At the r2SCAN level, ZnPd2Ca2 (#12) shows a calculated band gap of 0.00 eV. According to HSE06, the (100) facet of AlZn2Mg2 (#127) (6.6 Å thick film) has a calculated band gap of 0.00 eV.